With r2SCAN+D3(BJ), we obtain for Ir substituting for W in 2H-WS2 in P63/mmc (1 in 8) a substitutional energy of 4.1 eV.
With optPBE-vdW, we obtain for the (0 0 1) surface plane of Pu$_{2}$Pt in Pnma, orthorhombic (film thickness 9.2 Å) a density of electronic states g(E) within roughly 0.2 eV on either side of the Fermi level of 4.089 states/eV per atom, an electron spin polarization in an energy window around E$_{F}$ of 89.39 % and a largest atomic spin magnetic moment of 5.550 μB.
With AM05, we obtain for ZrRu$_{2}$SiGe in I4mm, tetragonal a density of electronic states g(E) within roughly 0.4 eV on either side of the Fermi level of 0.473 states/eV per atom.
Calculations on Ag$_{\mathrm{Al}}$ in gamma-titanium aluminide in P4/mmm, tetragonal (1 in every 16 substituted) with r²SCAN yield a substitutional energy of 1.1 eV.
Calculations on neutral Nb$_{\mathrm{Ti}}$ in Ba$_{3}$NbTi$_{2}$O$_{9}$ in P$\bar{3}$m1, trigonal (calculated in a cell of 30 atoms) with PBEsol+DMFT yield a maximum long-time d-shell magnetic moment in the paramagnetic phase of 0.209 μB and an instantaneous d-shell moment (maximum over sites) of 1.511 μB.
Calculations on Al$_{\mathrm{Si}}$ in Zr$_{5}$Sn$_{3}$Si in P6$_{3}$/mcm, hexagonal (1 in every 4 substituted) with r2SCAN+D3(BJ) yield a density of electronic states g(E) within roughly 0.4 eV on either side of the Fermi level of 0.566 states/eV per atom.
With OFR2, we obtain for Ti$_{2}$TaGe$_{6}$ in C222, orthorhombic (remark: doubtful: it includes the strain energy of another functional's geometry) a formation energy per atom of -0.4 eV/atom.
With HSEsol, we obtain for the (0 1 0) surface plane of Pb$_{2}$SnS$_{3}$ in Pmmn, orthorhombic (film thickness 12.4 Å) an electron affinity (EA) of 3.2 eV.
With PET-OMat-S (machine-learned potential), we obtain for a two-dimensional crystal of HfZrVS$_{6}$ in Cm, monoclinic (1-layer-thick film) (remark: doubtful: it includes the strain energy of another functional's geometry) a formation energy per atom of -1.3 eV/atom.
Calculations on a neutral Nb vacancy (next to 4 Nb and 4 W) in Nb5W in Cmmm (24-atom cell, W-rich) with HSE (remark: doubtful: it includes the strain energy of another functional's geometry) yield a formation energy of 4.1 eV.
Calculations on Si$_{\mathrm{Al}}$ (site 2 of 3) in ordered In$_{0.25}$Ga$_{0.375}$Al$_{0.375}$P in Pm, monoclinic (1 in every 6 substituted) with r²SCAN (remark: doubtful: the moment doesn't fit the electron count, so bands are partly filled on this k-mesh) yield a total magnetic moment per cell of 0.554 μB and a largest atomic spin magnetic moment of 0.071 μB.
With BEEF-vdW, we obtain for CoAuSn4 in P4/mmm (remark: doubtful: it includes the strain energy of another functional's geometry) a formation energy per atom of 0.0 eV/atom.
Calculations on the (1 1 0) surface plane of Co$_{2}$Pt$_{2}$NiAl in P4mm, tetragonal (film thickness 5.7 Å) with r²SCAN yield an E$_{surf}$ of 2.0 J m⁻².
Calculations on neutral V$_{\mathrm{Ge}}$ in La$_{8}$Ge$_{3}$Se$_{5}$ in R$\bar{3}$m, rhombohedral (supercell size: 32 atoms, reference: pure elements) with HSE (remark: doubtful: it includes the strain energy of another functional's geometry) yield a formation energy of 2.7 eV.
With r2SCAN+rVV10, we obtain for Mn$_{\mathrm{Cu}}$ in orthorhombic copper germanate (1 in every 6 substituted) (remark: not the ground state) a length of lattice vector a of 8.212 Å, a cell length b of 2.956 Å, a c-axis lattice parameter of 4.809 Å, an avg. dopant–NN distance (4 neighbors) of 1.894 Å and an atomic volume change ΔΩ/Ω$_{0}$ of 0.185 %.
With GGA-PBEsol, we obtain for O$_{\mathrm{F}}$ (site 2 of 2) in Sr$_{2}$ZnTe$_{2}$F$_{2}$ in P$\bar{4}$m2, tetragonal (1 in every 8 substituted) a total magnetic moment per cell of 1 μB and a largest atomic spin magnetic moment of 0.073 μB.
With r2SCAN+D3(BJ), we obtain for Bi$_{\mathrm{S}}$ (next to 3 Pt) in a sheet of VPt$_{3}$S$_{2}$Se$_{6}$ (1 in every 6 substituted) a theoretical highest occupied to lowest unoccupied eigenvalue gap of 0.184 eV.
With PET-OMAD-S (machine-learned potential), we obtain for Sc$_{2}$Ag$_{2}$Al in Cmmm, orthorhombic a V/N of 19 A^3/atom.
With r2SCAN+SOC, we obtain for the (11$\bar{2}$0) surface plane of HfTaNb in P3m1, trigonal (film thickness 9.4 Å) (remark: doubtful: it includes the strain energy of another functional's geometry) an E$_{surf}$ of 2.2 J m⁻².
Calculations on Pb$_{\mathrm{In}}$ in Ni$_{2}$AuIn$_{2}$ in P4/mbm, tetragonal (1 in every 12 substituted) with PET-MAD-S 1.6 (machine-learned potential) yield a substitutional energy of 0.8 eV.
With GGA-PBEsol, we obtain for K$_{\mathrm{Ba}}$ in BaPtBi in P$\bar{6}$m2, hexagonal (1 in every 8 substituted) a substitutional energy of 1.8 eV.
Experiment gives undoped Al2O3 (phase not stated) a band gap of 9.0 eV. With HSE, we obtain for Co$_{\mathrm{Al}}$ in alumina in Pbcn, orthorhombic (1 in every 16 substituted) a theoretical maximum bandgap in the neighbourhood of the Fermi energy of 5.036 eV and a theoretical highest occupied to lowest unoccupied eigenvalue gap of 5.036 eV.
With SevenNet-0+D3(BJ) (machine-learned potential), we obtain for ordered Hf$_{0.5}$Zr$_{0.5}$Mo$_{2}$O$_{8}$ in Pm, monoclinic a polycrystalline shear wave velocity of 2.374 km/s and a Debye characteristic temperature from elastic data of 299.7 K.
With r²SCAN, we obtain for ScZr$_{2}$Rh$_{4}$Zn in R$\bar{3}$m, rhombohedral a density of electronic states g(E) within roughly 0.4 eV on either side of the Fermi level of 0.538 states/eV per atom.